crystal & space group & system & theory & electron affinity [eV] \\
\hline
SrMg$_{2}$P$_{2}$ (11$\bar{2}$0) & P$\bar{3}$m1 & 8.6 Å thin film & HSE12s & 2.49 \\